First-principles data

Within rev-vdW-DF2, HfTaSe4 in P-3m1 (+0.5% biaxial strain in the (0001) plane) is found to have a mean atomic volume of 23.4 Å3/atom.
Within vdW-DF2, Pd3Si4 in R-3m (remark: doubtful: it relaxed to a cell whose proportions differ from the given one's by over 8%) is found to have a mean atomic volume of 17.7 Å3/atom.
Within MACE-MPA-0 (machine-learned potential), Pb5Cd2Se2Te5 in R3m is found to have a VRH shear modulus G of 11.42 GPa, a Young's modulus (Voigt–Reuss–Hill average) of 31.42 GPa, a second-order elastic constant C11 of 54.85 GPa, a second-order elastic constant C12 of 38.98 GPa, a second-order elastic constant C13 of 31.86 GPa and a second-order elastic constant C33 of 62.37 GPa.
Within PET-MAD-S 1.6 (machine-learned potential), ZrNbMo2Si2 in Pmn2_1 is found to have a VRH shear modulus G of 100.6 GPa, a Young's modulus (Voigt–Reuss–Hill average) of 251.8 GPa, a ν (Hill average) of 0.252, an aggregate compressional wave velocity VP of 6.405 km/s, a speed of sound (shear waves, polycrystal) of 3.690 km/s and a Debye temperature from elastic wave velocities of 482.2 K.
Ru2CoSn in F-43m was studied in PET-OMat-S (machine-learned potential), where its ΔHf equals 0.26 eV atom⁻¹.
ZnAg2SiTe3S in P1 was studied in HSE06, where its me* equals 0.15 m0.
Mo3Pt2Cu3 in R32 was studied in MACE-MPA-0 (machine-learned potential), where its mean atomic volume equals 14.6 Å3/atom.
TaNi2Al3 in P4/mmm was studied in PBEsol, where its mean atomic volume equals 13.2 Å3/atom.
Bi2O3 in P-421c (+0.5% biaxial strain in the (001) plane) was studied in PBEsol (remark: doubtful), where its harmonic average of the effective mass of holes over crystal directions equals 2.482 m0.
MgTiS3 in C2/c (on the lattice of MgSiS3) was studied in r2SCAN, where its mean nearest-neighbour distance equals 2.271 Å and its mean Ti-site bond distance (CN = 4) equals 2.245 Å.
Ga3PO7 in R3m was studied in HSE06, where its theoretical Eg (direct) equals 5.390 eV.
Within vdW-DF3-opt2, Y4SnSbS2 in P2/m is found to have a mean atomic volume of 24.9 Å3/atom.
Within SCAN, β-B2O3 in Cmc2_1 is found to have a theoretical electronic band gap of 9.29 eV. In the lab, B2O3 (amorphous) shows an optical gap of 7.2 eV.
Within PBEsol+SOC, NbIrSi in P-62m (cell parameters taken from MoIrSi) is found to have a density of states within about 0.2 eV of the Fermi energy of 0.881 states/eV per atom.
Within HSE06, Ba6Ni5O15 in R32 is found to have a theoretical electronic band gap of 2.40 eV.
SrAg2SnS3Se in P1 ([010] axis strained uniaxially by -1.5%) was studied in r2SCAN, where its strain energy equals 0.727 meV/atom and its uniaxial stress (tension positive) equals -0.562 GPa.